DFT results

Task: estimate the r2SCAN+rVV10 result for a slab model of the orthorhombic Pca21 ZrO$_2$ (001) surface (free-standing, 8 cation layers) (P$_s$ along c, 1 × (OH⁻ on the + face, H⁺ on the − face) adsorbed per cell of area 27 Å²) (remark: not checked against measurements).
Answer: cation interlayer distance d_1,2, counted from the positive polar face 2.445 angstrom, cation interlayer distance d_2,3, counted from the positive polar face 2.529 angstrom, cation interlayer distance d_3,4, counted from the positive polar face 2.532 angstrom, cation interlayer distance d_4,5, counted from the positive polar face 2.541 angstrom, cation interlayer distance d_5,6, counted from the positive polar face 2.539 angstrom and cation interlayer distance d_6,7, counted from the positive polar face 2.558 angstrom

Q: What does r2SCAN+rVV10 give for a slab model of the orthorhombic Pca21 Hf$_{0.5}$Zr$_{0.5}$O$_2$ (011) surface (free-standing, 8 cation layers) (polar axis c, Hf and Zr in alternate planes, with 1 × (O replaced by NH) on each face per 37 Å² cell, faces named by its polarization as cut) (remark: not checked against measurements; the film left that phase as it relaxed, and what it became depends on the search)?
A: The cation interlayer distance d_1,2, counted from the positive polar face is 1.169 angstrom, the cation interlayer distance d_2,3, counted from the positive polar face is 2.481 angstrom, the cation interlayer distance d_3,4, counted from the positive polar face is 1.282 angstrom, the cation interlayer distance d_4,5, counted from the positive polar face is 2.398 angstrom, the cation interlayer distance d_5,6, counted from the positive polar face is 1.283 angstrom and the cation interlayer distance d_6,7, counted from the positive polar face is 2.477 angstrom.

Task: estimate the r2SCAN+rVV10 result for an isolated slab with 6 metal-atom layers built from bulk P42/nmc HfO$_2$ in the (001) orientation (indexing cell 3.6 Å × 3.6 Å × 5.2 Å, H$_2$O uptake of 3 per 25 Å² per side) (remark: not checked against measurements; the film left that phase as it relaxed, and what it became depends on the search; some molecules are loosely bound and turn easily; sensitive to the arrangement of H).
Answer: vertical distance from cation layer 1 to cation layer 2, counted from the face where the vacuum level is higher 2.668 angstrom, vertical distance from cation layer 2 to cation layer 3, counted from the face where the vacuum level is higher 2.654 angstrom, vertical distance from cation layer 3 to cation layer 4, counted from the face where the vacuum level is higher 2.654 angstrom, vertical distance from cation layer 4 to cation layer 5, counted from the face where the vacuum level is higher 2.654 angstrom and vertical distance from cation layer 5 to cation layer 6, counted from the face where the vacuum level is higher 2.667 angstrom